compound, space group, theory, result, expt.
hafnyl fluoride (HfOF2), "Pnma, No. 62", r2SCANh, formation enthalpy -3.95 eV atom⁻¹, -
ammonium chloride (NH4Cl), "P4/nmm, No. 129", DFT (PBE), formation enthalpy -0.62 eV atom⁻¹, "NH4Cl (solid, Pm-3m): formation enthalpy -314.4 kJ/mol (298 K)"
Lu2Co3Ir, "P6_3/mmc, No. 194", r2SCAN meta-GGA, V/N 15.4 Å^3/atom, -
SrYb2(PO4)2, "R-3m, No. 166", r2SCAN+rVV10, crystal density 6.78 g/cc; energy relative to competing phases 33 meV atom⁻¹; E_coh 5.92 eV atom⁻¹, -